Computed values

Compound & Case & Theory & Remark & Result \\
\hline
Ru(10$\bar{1}$0) with its terrace covered by 1.1 Cl per nm² & etch step *RuO3 + *Cl → RuO3Cl(g) (the Ru is an adatom, and takes Cl from the terrace), 0.92 nm² cell & r2SCAN+rVV10 & not checked against measurements; its electronic state is in doubt; r2SCAN+rVV10's magnetism here may be an artefact; the open-shell product is less sure & E$_{des}$ of the gaseous product 8.21 eV \\
TMS-functionalized amorphous SiO$_{2}$ with 2.1 O-TMS groups/nm² and 2.1 OH groups/nm² & etch step (*O)3Si(OSi(CH3)3) + HF(g) + NH3(g) → (*O)2SiF(OSi(CH3)3) + *OH + NH3(g) (HF breaking the Si-O back bond, with NH3 as the proton's relay), at the Si that starts bonded to O at 1.59, O at 1.61, O at 1.65 and O at 1.65 Å, whose 1.61 Å bond breaks, 1.45 nm² cell & r2SCAN+rVV10 & not checked against measurements; a better way to the gas may need less; one patch of a glass that a learned potential made; one site of one small amorphous model & desorption energy of the gas-phase product 0.65 eV \\
clean (101) surface of TiO$_{2}$ (anatase, I4_1/amd) & etch step *OH + *OH → *O + H2O(g) (H2O forming from OH and a neighbouring OH; once the site has reacted with 2 HBr), 1.16 nm² cell & rev-vdW-DF2//r2SCAN+rVV10 & not checked against measurements; includes a rearrangement after desorption & desorption energy of the gas-phase product 0.67 eV \\
Ge(100)-(2×1), with one H on each dimer atom & etch step (*Ge)2(*GeH)Ge• + Br2(g) → (*Ge)2(*GeH)GeBr + Br(g) (the dangling bond taking Br from Br2), 1.28 nm² cell & rev-vdW-DF2//r2SCAN+rVV10 & not checked against measurements; other bonds change too & desorption energy of the gas-phase product 1.33 eV \\
β-Si$_{3}$N$_{4}$(0001) surface with 6.0 NH$_{2}$/nm² and 6.0 NH/nm² & reaction N-H* + N-Si(NH2)3* → (N)2Si(NH2)2* + NH3 (condensation; following N-H* + SiCl4 → N-SiCl3* + HCl and then N-SiCl3* + NH3 → N-SiCl2(NH2)* + HCl and then N-SiCl2(NH2)* + NH3 → N-SiCl(NH2)2* + HCl and then N-SiCl(NH2)2* + NH3 → N-Si(NH2)3* + HCl; the grafted Si is bonded to one NH of the surface), 1.50 nm² cell & HSE06-D3(BJ)//r2SCAN+rVV10 & not checked against measurements; includes a rearrangement after desorption; the by-product is still bonded & gaseous product desorption energy -1.17 eV \\
bare monoclinic ZrO2(-111) & etch step *OH + *OH → *O + H2O(g) (H2O forming from OH and a neighbouring OH; once the site has reacted with 2 HCl), 1.33 nm² cell & r2SCAN+rVV10 & not checked against measurements; a better way to the gas may need less & E$_{des}$ of the gaseous product 2.04 eV \\
m-WO$_{3}$(001), clean surface & etch step *W + *OH + HBr(g) → *W-Br + H2O(g) (HBr turning OH into H2O; once the site has reacted with 1 HBr), 1.08 nm² cell & RPBE//r2SCAN+rVV10 & not checked against measurements; a better way to the gas may need less & E$_{des}$ of the gaseous product 0.30 eV \\